Computed values

| Formula | Space group | Case | Functional | Remark | Cross-plane electron mobility (normal to the strained plane, 300 K) [cm2/V·s] |
|---|---|---|---|---|---|
| TiSi3C4 | P-4m2 | under biaxial strain of -2% in the (001) plane | PBEsol on HSE06 bands with spin–orbit coupling | doubtful | 68.27 |
| Li2ZrN2 | P-3m1 | +1.6% biaxial strain in the (0001) plane | PBEsol on HSE06 bands with spin–orbit coupling | doubtful | 3.666 |